crystal	space group	case	method	net spin moment [μ_B/atom]	experiment
Ga2Fe3(10-11) surface	R-3m	4.2 Å thick film	DFT (r2SCAN)	1.58	-
Al3Co2	I4/mmm	-	HISS	0.24	-
AgNiPt2	-	(11-20) slab, ≈8 Å thick, Ag → Cu substitution at the outermost Ag sites	hybrid DFT (HSE06)	0.49	-
TaMn4Al3	P4/mmm	(110) surface, 8.5 Å film	HISS	1.68	-
Ru4Co	R-3m	-	DFT (PBEsol)	0.24	-
o-FeLuO3	-	-	DFT (PBEsol)	0.53	saturation moment per atom = 0.0108 μB (orthoferrite, in a saturating field, weak ferromagnetic moment of canted antiferromagnet)
Mo3Tb2Si4	P2_1/c	-	DFT (PBEsol)	1.31	-
Fe5Si	P-3m1	(10-10) surface, 13.6 Å film	DFT-LDA	1.66	-